First-principles data

| compound | case | theory | remark | result |
|---|---|---|---|---|
| bare silicon (001) surface with a 2×1 reconstruction | band of the antisymmetric stretch of H bonded to Ge and Si (one mode per cell) at the reacting site after the step Ge2H6(g) → Ge2H5* + H* (at neighbouring atoms of two dimers in one row (bare Si and bare Si)), 2.4 nm² supercell | rev-vdW-DF2 | the product may have lower forms | vibrational frequency in the harmonic approximation 1484 cm⁻¹ |
| the gas-phase reaction P(vinyl)3 → PH(vinyl)2 + C2H2 | - | transition-state theory on ωB97M-V//PBE0-D3(BJ) | not checked against measurements | log10 of the high-pressure-limit rate constant in s⁻¹ at 200 °C -19.6; log10 of the high-pressure-limit rate constant in s⁻¹ at 300 °C -13.8; log10 of the high-pressure-limit rate constant in s⁻¹ at 400 °C -9.8 |